DFT results

- wurtzite AlN with B on 4.17% of the cation sites, (0001) film at -3% biaxial strain, one quasi-random Al46B2N48 cell, lowest unconstrained path found for polarization reversal in 48 formula units: r2SCAN+rVV10 VTS per cation 19.84 Å3, c/a ratio at the transition state 1.714, calculated band gap (at the transition state) 4.80 eV
- tetragonal (P42/nmc) Hf0.5Zr0.5O2 doped with Ge on 3.12% of the cation sites, plus uncompensated vacancies on 3.12% of the O sites, fully relaxed Zr16Hf15GeO62 supercell, one special quasi-random structure: r2SCAN+rVV10 volume per cation 33.27 Å3
- Y-doped wurtzite AlN with Y on 16.7% of cation sites, (0001) growth plane, -1% biaxial strain, disorder represented by a single quasi-random Al40Y8N48 supercell: r2SCAN+rVV10 volume per cation 22.57 Å3, ratio of lattice constants c/a 1.603, average internal cell parameter u, in units of c 0.3830, σ∥ (mean in-plane stress, tensile positive) -3.7 GPa
- B-doped wurtzite Al0.67Sc0.33N with B on 16.7% of cation sites, (0001) film, biaxial strain ε = 0%, one Al24Sc16B8N48 quasirandom cell, lowest-lying unconstrained +P to −P path found, 48 f.u.: r2SCAN+rVV10 VTS per cation 22.30 Å3, c/a ratio at the transition state 1.545, calculated band gap (at the transition state) 2.38 eV
- Hf0.5Zr0.5O2 (polar orthorhombic Pca2₁) doped with Al on 6.25% of the cation sublattice and charge-balanced by vacancies on 1.56% of O sites, (001) growth plane, -3% biaxial strain, disorder represented by a single quasi-random Hf15Zr15Al2O63 supercell: r2SCAN+rVV10 volume per cation 31.85 Å3, average anion off-centring along the polar direction, relative to the fluorite sites 0.262 angstrom, σ∥ (mean in-plane stress, tensile positive) -14.6 GPa
- In-doped wurtzite AlN with In on 16.7% of cation sites, zero pressure, single Al40In8N48 SQS realization, lowest switching path found with all atoms free to move independently, 48 f.u.: r2SCAN+rVV10 VTS per cation 22.64 Å3, c/a ratio at the transition state 1.617, calculated band gap (at the transition state) 3.15 eV
- polar Pca2₁ phase of Hf0.5Zr0.5O2 with 6.25 cat.% Si, (001) growth plane, -2% biaxial strain, disorder represented by a single quasi-random Hf15Zr15Si2O64 supercell: r2SCAN+rVV10 volume per cation 32.59 Å3, average anion off-centring along the polar direction, relative to the fluorite sites 0.238 angstrom, σ∥ (mean in-plane stress, tensile positive) -8.7 GPa
- polar orthorhombic (Pca21) HfO2 with Y on 12.5% of the cation sites and Ta on 12.5% of the cation sites, stress-free, one quasi-random Hf24Y4Ta4O64 cell: r2SCAN+rVV10 volume per cation 33.51 Å3, average anion off-centring along the polar direction, relative to the fluorite sites 0.284 angstrom
- wurtzite Al0.67Sc0.33N with La on 8.33% of the cation sites, (0001) film at -2% biaxial strain, one quasi-random Al28Sc16La4N48 cell: r2SCAN+rVV10 volume per cation 24.01 Å3, ratio of lattice constants c/a 1.597, average internal cell parameter u, in units of c 0.3868, σ∥ (mean in-plane stress, tensile positive) -5.5 GPa
- Mg/Hf co-substituted GaN in the layered hexagonal phase, kept flat, with cation-site fractions of 25% and 25%, respectively, fully relaxed Ga24Mg12Hf12N48 supercell, one special quasi-random structure: r2SCAN+rVV10 volume per cation 23.95 Å3, ratio of lattice constants c/a 1.293
- HfO2 (polar orthorhombic Pca2₁) doped with Sc on 6.25% of the cation sublattice and charge-balanced by vacancies on 1.56% of O sites, (001) growth plane, -3% biaxial strain, disorder represented by a single quasi-random Hf30Sc2O63 supercell: r2SCAN+rVV10 volume per cation 31.82 Å3, average anion off-centring along the polar direction, relative to the fluorite sites 0.291 angstrom, σ∥ (mean in-plane stress, tensile positive) -15.8 GPa
- Hf0.5Zr0.5O2 (polar orthorhombic Pca2₁) doped with La on 12.5% of the cation sublattice and charge-balanced by vacancies on 3.12% of O sites, fully relaxed Hf14Zr14La4O62 supercell, one special quasi-random structure: r2SCAN+rVV10 volume per cation 34.87 Å3, average anion off-centring along the polar direction, relative to the fluorite sites 0.223 angstrom
- Ti-substituted Pbca HfO2 (antipolar orthorhombic), Ti/(all cations) = 6.25%, on a (001) polar-phase template at -3% epitaxial strain, in its own energetically favored orientation, one Hf30Ti2O64 quasirandom configuration: r2SCAN+rVV10 volume per cation 32.19 Å3, σ∥ (mean in-plane stress, tensile positive) -3.5 GPa
- zinc blende GaN co-doped with 12.5% Li and 12.5% Nb on the cation sites, fully relaxed Ga36Li6Nb6N48 supercell, one special quasi-random structure: r2SCAN+rVV10 volume per cation 23.38 Å3
- polar orthorhombic (Pca21) HfO2 with Sr on 3.12% of the cation sites and compensating vacancies on 1.56% of the O sites, (001) film at -1% biaxial strain, one quasi-random Hf31SrO63 cell, lowest unconstrained path found for polarization reversal in 32 formula units: r2SCAN+rVV10 VTS per cation 32.95 Å3, calculated band gap (at the transition state) 4.29 eV
- tetragonal (P42/nmc) ZrO2 with Cd on 9.38% of the cation sites and compensating vacancies on 4.69% of the O sites, stress-free, one quasi-random Zr29Cd3O61 cell: r2SCAN+rVV10 (remark: the tetragonal cell is distorted, and is tetragonal only on average) volume per cation 33.60 Å3
- Lu-doped wurtzite Ga0.75Sc0.25N with Lu on 2.08% of cation sites, zero pressure, single Ga35Sc12LuN48 SQS realization, lowest switching path found with all atoms free to move independently, 48 f.u.: r2SCAN+rVV10 VTS per cation 24.57 Å3, c/a ratio at the transition state 1.578, calculated band gap (at the transition state) 2.46 eV
- polar o-HfO2 co-doped with cation-site Y (12.5%) and anion-site F (6.25%), fully relaxed Hf28Y4O60F4 supercell, one special quasi-random structure: r2SCAN+rVV10 volume per cation 33.96 Å3, average anion off-centring along the polar direction, relative to the fluorite sites 0.281 angstrom
- layered hexagonal (held flat) Al0.67Sc0.33N with Lu on 2.08% of the cation sites, stress-free, one quasi-random Al31Sc16LuN48 cell: r2SCAN+rVV10 volume per cation 22.03 Å3, ratio of lattice constants c/a 1.246
- cation-deficient wurtzite Al0.75Sc0.25N with 2.08% of cation sites vacant to compensate Si on 6.25% of cation sites, zero pressure, single Al32Sc12Si3N48 SQS realization, lowest switching path found with all atoms free to move independently, 48 f.u.: r2SCAN+rVV10 VTS per cation 22.39 Å3, c/a ratio at the transition state 1.519, calculated band gap (at the transition state) 3.03 eV
- HfO2 (polar orthorhombic Pca2₁) doped with In on 18.8% of the cation sublattice and charge-balanced by vacancies on 4.69% of O sites, fully relaxed at zero stress, one Hf26In6O61 special quasirandom structure, uniform switching path that exchanges the polar and spacer layers: r2SCAN+rVV10 VTS per cation 33.54 Å3, calculated band gap (at the transition state) 3.36 eV
- Mg:ZrO2 in the antipolar Pbca phase, 3.12 cation% Mg, with compensating V_O on 1.56% of O sites, on a (111) polar-phase template at +3% epitaxial strain, in its own energetically favored orientation, one Zr31MgO63 quasirandom configuration: r2SCAN+rVV10 volume per cation 34.96 Å3, σ∥ (mean in-plane stress, tensile positive) 10.6 GPa
- wurtzite Al0.75Sc0.25N with Ga on 50% of the cation sites, stress-free, one quasi-random Ga24Sc12Al12N48 cell: r2SCAN+rVV10 volume per cation 23.48 Å3, ratio of lattice constants c/a 1.582, average internal cell parameter u, in units of c 0.3850
- Pca2_1 HfO2:(La,Sc) with 3.12% La and 3.12% Sc on the cation sublattice and 1.56% charge-compensating V_O on the O sublattice, zero external stress, single Hf30LaScO63 SQS cell, concerted ferroelectric switching via tetragonal geometry: r2SCAN+rVV10 (remark: the tetragonal structure is distorted) VTS per cation 33.59 Å3, calculated band gap (at the transition state) 4.51 eV